Simulation summary

Task: estimate the DFT-PBEsol result for Ag3La2GaO6 [C2/m].
Answer: volume per atom 16.3 A^3/atom

Q: What does DFT-r2SCAN give for ZrTiN2H2 [P4mm]?
A: The volume per atom is 10.6 A^3/atom.

Task: estimate the HSE06+D3 result for Bi7SbS12 [Pm].
Answer: volume per atom 25.0 A^3/atom

Q: What does PET-OMAD-S (machine-learned potential) give for Ca2LaN2 [R-3m]?
A: The volume per atom is 21.8 A^3/atom.